{"compound": "perovskite (SrTiO3)_8 cell with Bi occupying 1 and Na occupying 1 of the Sr positions", "system": "most stable configuration found, fully relaxed cell, P1 symmetry", "method": "r2SCAN+rVV10", "remark": "not checked against measurements; functionals give different space groups", "CN_eff(Na)": 10.2, "largest deviation of Na from its ideal lattice site [Å]": 0.13, "average Bi bond length [Å]": 2.441, "shortest bond distance involving bismuth [Å]": 2.229, "CN_eff(Bi)": 6.4, "largest deviation of Bi from its ideal lattice site [Å]": 0.42}